Computed values

trigonal Al₄P₂AsSb (112̄0) in No. 156, 10.0 Å thick
functional: PBEsol+D3(BJ)
ionization potential: 5.02 eV

Lu2O3 in R-3c, (0001) surface, 9.8 Å film
functional: DFT (r2SCAN)
ionization potential: 3.43 eV

KNa₂VSe₄, (100) slab, roughly 11 angstroms thick, using the ordered phase's crystallographic axes, outermost selenium atoms replaced by tellurium
functional: MS1
ionization potential: 5.59 eV

rhombohedral ordered Hg₀.₅Zn₀.₅S (112̄0) in No. 160, 5.9 Å thick
functional: DFT (r2SCAN)
ionization potential: 6.07 eV

monoclinic ScBiS₃ (100) in No. 11, 6.1 Å thick
functional: DFT (PBEsol)
ionization potential: 5.91 eV

monoclinic In₂Ga₃P₂Sb₃ (010) in No. 8, 4.2 Å thick
functional: DFT (PBEsol)
ionization potential: 5.05 eV

monoclinic Na₂CN₂ (100) in No. 12, 14.2 Å thick
functional: DFT (LDA)
ionization potential: 4.35 eV

RbMgMnCl6 in C2, (100) surface, 13.0 Å film
functional: MS1
ionization potential: 7.06 eV

rhombohedral Cd₃Hg₂SeTe₄ (112̄0) in No. 160, 6.8 Å thick
functional: N12-SX
ionization potential: 5.39 eV

monoclinic GaCl in No. 12, two-dimensional crystal, 2 ML
functional: rVV10
ionization potential: 5.00 eV

monoclinic ordered PbS₀.₂₅Se₀.₇₅ (010) in No. 12, 8.6 Å thick
functional: DFT (PBEsol)
ionization potential: 4.70 eV

alpha-cristobalite BeF₂ (001) in No. 92, 9.9 Å thick
functional: TPSS
ionization potential: 9.48 eV

monoclinic Cs₂PbSn₂Te₄ (010) in No. 12, 4.4 Å thick
functional: hybrid DFT (HSE06)
ionization potential: 4.84 eV

monoclinic Bi₂Sb₄Se₃Te₆ in No. 8, two-dimensional crystal, 1 monolayer
functional: HSE12s
remark: doubtful
ionization potential: 5.43 eV

thortveitite-type Sc₂Ge₂O₇ (110), 15.4 Å thick
functional: HSEsol
ionization potential: 8.48 eV

trigonal HfW₂O₈ in No. 164, two-dimensional crystal, 1 monolayer
functional: HSE06+D3
ionization potential: 10.16 eV